Calculated properties

Within ωB97X-D3(BJ), the gas-phase ligand exchange Ir(Me-amd)(CO)2 + SiH2Cl2 → IrCl(CO)2 + SiH2ClN(C(CH3)(NCH3))(CH3) (Me-amd: N,N'-dimethylacetamidinate) is found to have a ΔS‡(298 K, 1 bar) relative to separated reactants on the singlet surface of -207.8 J/(mol K) and a zero-point energy of the singlet transition state relative to the separated reactants of 10.2 kJ/mol. Within PBEsol on r2SCAN+rVV10 geometries, a rutile (TiO$_2$)_16 cell with B occupying 3 of the Ti sites and 1 of the interstitial sites (lowest-energy configuration found, relaxed to zero stress, space group P1, parent rutile axes with a ≤ b) (remark: not checked against measurements; the rutile cell can't hold a distortion that may lower it) is found to have an average BEC of Ti along a of 5.69 e, an average Z*$_{bb}$(Ti) of 5.84 e, a mean titanium Born dynamical charge along c of 6.34 e, an average BEC of B along a of 2.36 e, an average Z*$_{bb}$(B) of 2.64 e and a mean boron Born dynamical charge along c of 3.80 e. the gas-phase oxidative addition Rh(hfac)(CO) + N2H4 → Rh(hfac)(NH2)2(CO) (hfac: hexafluoroacetylacetonate) was studied in transition-state theory with Eckart tunneling on r2SCAN-D4//ωB97X-D3(BJ) (remark: the same calculation in ωB97M-V missed its lab check on rates; spin-contaminated; may be far slower at low pressure; the pair may be trapped as a complex), where its log10 of the high-pressure-limit rate constant (cm³ molecule⁻¹ s⁻¹) at 100 °C equals -11.2, its log10 of the high-pressure-limit rate constant (cm³ molecule⁻¹ s⁻¹) at 200 °C equals -11.9, its log10 of the high-pressure-limit rate constant (cm³ molecule⁻¹ s⁻¹) at 300 °C equals -12.3 and its log10 of the high-pressure-limit rate constant (cm³ molecule⁻¹ s⁻¹) at 400 °C equals -12.6. A Ni substitutional on Zr in monoclinic zirconium(IV) oxide (P2$_1$/c) (charge -2, spin 1, about C1 symmetry, nucleus: Zr with 7 O at 1.97 to 2.33 Å, 3.8 Å from the atom with the most spin) was studied in DD-PBE0 on HSE06 geometries (remark: hardly checked against measurements for such a metal; the isotropic part is numerically unsure by about 3 MHz; the isotropic part lacks core polarization), where its ⁹¹Zr Fermi contact term A$_{iso}$ equals -4.50 MHz. The complex formed by a Ge substitutional on Al and a Sc substitutional on Al in wurtzite aluminium nitride (charge +1, atom: Sc with 4 N at 2.03 to 2.08 Å, part of the defect) was studied in r2SCAN ΔSCF (remark: such values missed their lab check, which had only other elements), where its Sc 2p BE shift referenced to the scandium-on-aluminum defect with charge 0 equals 0.58 eV, its initial-state Sc 2p binding-energy shift with respect to the Sc_Al defect with charge 0 equals 0.60 eV and its core-hole screening contribution to the Sc 2p binding-energy shift with respect to substitutional Sc_Al with charge 0 equals -0.02 eV. gaseous AsClBr2 (name: dibromochloroarsine) was studied in G0W0@ωB97X-D3(BJ)//ωB97X-D3(BJ) (remark: not checked against measurements), where its ionization energy of occupied level 10, counted from the highest, degenerate levels grouped equals 24.7 eV and its ionization energy of occupied level 11, counted from the highest, degenerate levels grouped equals 26.3 eV. Within RPBE + harmonic transition-state theory on rescaled r2SCAN geometries and vibrations, Cl interstitial migration in TiSi$_2$ (titanium disilicide) (Cmcm) (Cl kicks out Si and occupies its site during migration, slowest axis ∥ [010]) (remark: not checked against measurements; one hop wasn't confirmed by a DFT saddle, so a barrier may be higher; most of the impurity would be trapped at vacancies, so a measured diffusivity would be lower; reaching this path from the most stable site may cost more) is found to have a log10 of the diffusion coefficient in m²/s at 100 °C of -23.2, a log10 of the diffusion coefficient in m²/s at 400 °C of -15.4, a log10 of the diffusion coefficient in m²/s at 800 °C of -11.8, a diffusion activation energy Q (from the slope of the Arrhenius plot at 400 °C) of 1.29 eV and a common logarithm of the diffusion frequency factor D₀ in m²/s at 400 °C of -5.7. Within r2SCAN+rVV10//rev-vdW-DF2, the elementary step *SiClI$_3$ → *SiI$_3$ + *Cl on tetragonal-phase MoSi$_2$(110) with mixed Mo/Si termination (remark: the same calculation in rev-vdW-DF2 missed its lab check) is found to have an energy barrier for the surface reaction from the adsorbed initial state of 0.57 eV and an E$_a$,app (from the gas-phase reactant) of -2.43 eV. The band of the bend of CH bonded to two C and Hf (mixed with the C-C stretch of CH bonded to two C and Hf; the 4th highest in wavenumber of 6 such; 2 modes per cell) at the reacting site after the step HfCp(NMe2)3 → Hf(C5H5)(NMe2)2* + NMe2* on p(2×2) buckled-dimer reconstruction of clean Si(100) (1.2 nm² surface cell) was studied in rev-vdW-DF2 (remark: the product may have lower forms), where its harmonic band position averaged over modes with intensities as weights equals 1004 1/cm. Within PBEsol, a (110)-oriented SrTiO$_3$/SrHfO$_3$ perovskite superlattice (1/3 cation-layer sequence, zero stress, sp. gr. P21) (remark: not checked against measurements) is found to have a min. optical phonon freq. at Γ (80 atoms/cell, no NAC) of 68 1/cm and a highest optic-mode wavenumber at the Brillouin-zone centre (cell of 80 atoms, LO–TO splitting omitted) of 818 1/cm. Within PBEsol on r2SCAN geometries, iron impurity atoms dissolved in MoP (molybdenum monophosphide) (P$\bar{6}$m2) (element-rich limits at μ$_i$ = μ$_i$(pure element) or where a vacancy formation energy reaches zero, other compounds neglected) (remark: the same calculation in r2SCAN missed its lab check) is found to have a Q (V_Mo mechanism, equilibrium, Mo-rich, from the most stable site) of 6.26 eV and an equilibrium activation energy Q for diffusion via Mo vacancies in the P-rich limit, measured from its lowest-energy site of 4.74 eV. the reaction Sc(N(CH3)2)3* → Sc(CH3NCH2)(N(CH3)2)2* + H* on Al/Sc-terminated Al3Sc(111) precovered with 15.3 Al per nm² (supercell area of 2.03 nm²) was studied in harmonic transition-state theory on r2SCAN+rVV10//rev-vdW-DF2 (remark: the same calculation in rev-vdW-DF2 missed its lab check on clean surfaces' barriers; the surface itself rearranges; an adsorbed state may be short-lived; the barrier may be far too high, as the path may not begin at the reactant's lowest pose; only an estimate, as no saddle converged; may be too fast, as any rise to the separated fragments isn't counted), where its base-10 logarithm of the forward reaction rate constant in s⁻¹ at 200 °C equals -0.2, its base-10 logarithm of the forward reaction rate constant in s⁻¹ at 300 °C equals 2.0 and its base-10 logarithm of the forward reaction rate constant in s⁻¹ at 400 °C equals 3.6. A F substitutional on As in zinc-blende gallium monoarsenide (spin magnetic moments of 1 and 0 μB in charge states +1 and 0, respectively) was studied in HISS (remark: one charge is never the lowest (negative U); it has rearranged away from the named sites; one vibration describes it poorly; such values missed their lab check), where its 1D effective phonon energy ħΩ, charge +1, +1/0 CCD equals 11 meV, its Huang–Rhys factor in charge state 0, starting from the geometry of charge state +1 equals 57, its 1D effective phonon energy ħΩ, charge 0, +1/0 CCD equals 15 meV and its luminescence band width at 0 K for capture of an electron by the defect with charge +1 equals 0.12 eV. Within r2SCAN+rVV10, a surface Al atom (bonded to 3 O, and to F of the adsorbate; 0.4 Å above the adsorbate-free surface's top heavy atom) beside reacted SF4 (split into F3S (on O) and F (on Al)) on clean α-Al$_2$O$_3$(0001) (coverage 0.73 × 10¹⁴ cm⁻²) (remark: other products may be lower) is found to have a minimum Al–O bond length of 1.73 angstrom, a maximum Al–O bond length of 1.76 angstrom and an Al–F bond length to the adsorbate of 1.70 angstrom. MgZnO$_2$ in space group Pmc2₁ doped to 1.3×10²¹ cm⁻³ with Al on the Zn sublattice (6.25% of sites) (ordered alloy, periodically repeated neutral dopants, lattice constants fixed at the undoped r2SCAN values, no SOC) was studied in LAK on r2SCAN geometries (remark: the same calculation in HSE06 missed its lab check), where its calculated band-gap change ΔE$_g$ for jellium electron doping of the pure host to the same carrier concentration equals -0.011 eV, its absorption-edge blueshift for the pristine host with as many added electrons and a uniform compensating background equals 1.085 eV, its electron effective mass from the plasma frequency (undoped host in jellium, same n) equals 0.504 mₑ and its unscreened free-carrier plasma energy of the undoped crystal with as many electrons and a uniform neutralising background equals 1.90 eV. An In atom (neighbours O at 2.04, 2.05, 2.10, 2.13 and 2.22 Å; nearest metal In at 3.12 Å) in amorphous In-Zn-O with In:Zn = 2:1 (defect-free, melt-quenched sample 8) was studied in HSE06 ΔSCF on r2SCAN geometries (remark: not checked against measurements; a learned potential made the glass), where its In 3d binding energy relative to the average for indium in the defect-free film equals 0.35 eV.